Simulation summary

r²SCAN run on ScPtGa intermetallic (P-62m) finished: density of states within about 0.4 eV of the Fermi level = 0.545 states/eV per atom
r²SCAN+SOC run on niobium boride Nb3B4 (C2/m), hafnium atom occupying a niobium lattice site (7-fold site), substituted fraction x = 1/15 finished: density of states within about 0.4 eV of the Fermi level = 0.274 states/eV per atom
SOGGA run on 1T-HfTe2 (P-3m1), Nb substituting for Hf, 1 in 9 finished: density of states within about 0.4 eV of the Fermi level = 0.364 states/eV per atom
r²SCAN+SOC run on lanthanum iridium germanide La2IrGe3 (P6/mmm), potassium atom occupying a lanthanum lattice site (next to 12 Ge), substituted fraction x = 1/8 finished: density of states within about 0.4 eV of the Fermi level = 0.428 states/eV per atom
r²SCAN+rVV10 run on NbMn8Ru3 intermetallic (P3m1), neutral manganese-on-ruthenium antisite (next to 12 Mn, 1 Nb and 3 Ru), 36 atoms/cell (remark: doubtful) finished: density of states within about 0.4 eV of the Fermi level = 0.977 states/eV per atom, spin polarisation near the Fermi level = 4.87 %, largest spin moment on one atom = 3.611 μB
GGA-PBEsol run on scandium hafnium zirconium nitride ScHf2ZrN4 (P2/m), oxygen atom occupying a nitrogen lattice site (next to 3 Hf, 1 Sc and 2 Zr), substituted fraction x = 1/16 finished: density of states within about 0.4 eV of the Fermi level = 0.282 states/eV per atom
GGA-PBEsol run on La6IrP2Se3 (P-1), tellurium atom occupying a selenium lattice site (site 2 of 2), substituted fraction x = 1/9 finished: density of states within about 0.4 eV of the Fermi level = 0.519 states/eV per atom
optPBE-vdW run on HfPtNiZn intermetallic (I-4m2), scandium atom occupying a hafnium lattice site, substituted fraction x = 1/8 finished: density of states within about 0.4 eV of the Fermi level = 0.459 states/eV per atom
r²SCAN run on tin germanide Sn5Ge11 (Cm), indium atom occupying a tin lattice site (site 1 of 5), substituted fraction x = 1/15 finished: density of states within about 0.4 eV of the Fermi level = 0.077 states/eV per atom
GGA-PBEsol run on titanium vanadium oxide TiV3O8 (Pm) finished: density of states within about 0.4 eV of the Fermi level = 0.352 states/eV per atom, spin polarisation near the Fermi level = 73.79 %, largest spin moment on one atom = 0.842 μB
r²SCAN run on Co9AgCu2 (C2/m), Pt substituting for Cu, 1 in 8 finished: density of states within about 0.4 eV of the Fermi level = 0.818 states/eV per atom, spin polarisation near the Fermi level = -67.82 %, net spin moment of the cell = 69.2 μB, largest spin moment on one atom = 2.020 μB
WC run on PdNi7 (P4/mmm) finished: density of states within about 0.4 eV of the Fermi level = 1.508 states/eV per atom, spin polarisation near the Fermi level = -62.36 %, largest spin moment on one atom = 0.692 μB